Simulation summary

MoO8SnY2 (space group I-4) | HSE06 | formation energy -2.67 eV per atom